Calculated properties

- Ta2NbCN2 (space group Cm), Cm order with 67% unlike pairs: PBE calculated VBM–CBM gap 0.00 eV
- ScBi2SbSe6 (space group R3m): PET-OMAD-S+D3(BJ) (machine-learned potential) (remark: without LO-TO splitting) highest phonon wavenumber at q = 0 (without LO–TO splitting) 263 cm^-1
- TaNb2N3 (space group Cm, No. 8), (001) biaxial strain, ε = -2.4%: r2SCAN lattice parameter a 7.515 Å, unit-cell edge length b 2.878 Å, lattice parameter c 5.941 Å, calculated density 10.79 g/cc, ⟨d_NN⟩ 2.176 Å, shortest Nb–neighbor distance in the first coordination shell 2.173 Å
- SrCdPF (space group P4/nmm, No. 129): rVV10 B_0 55 GPa
- V3Co (space group Pm-3n): LDA calculated VBM–CBM gap 0.00 eV
- ordered Sn0.25Ge0.25Si0.5O2 (space group Pm, No. 6), (010) biaxial strain, ε = +1%: HSE06@PBE calculated lowest direct band-gap energy E_dir 3.708 eV
- PdCo2Ni (space group P2_1/m, No. 11), (100) biaxial strain, ε = +2%: PBE magnetization M 1.10 μ_B/atom
- Co3Al2GeO8 (space group Imm2, No. 44), [100] axis strained by -2.25%, remaining dimensions unchanged: PBEsol ⟨d_NN⟩ 1.857 Å, shortest Ge–neighbor distance in the first coordination shell 1.815 Å, distance from germanium to the furthest atom in its first coordination sphere 1.835 Å
- NaCuH2S2 (space group C2, No. 5): PBEsol volume per atom 18.7 Å3/atom
- MoWS2Te2 (space group P-6m2), -1.5% biaxial strain in the (0001) plane: MACE-MPA-0+D3(BJ) (machine-learned potential) lowest q = 0 optical phonon frequency ν_opt (minus sign if imaginary) 15.58 cm^-1
- ordered HfS1.75Se0.25 (space group P3m1, No. 156), (0001) biaxial strain, ε = -1.5%: revPBE electron effective mass m* 0.46 m₀
- Sr2FeOsO6 (space group P4/mmm), P4/mmm order with 33% unlike pairs: PBEsol (remark: doubtful) magnetization M 0.48 μ_B/atom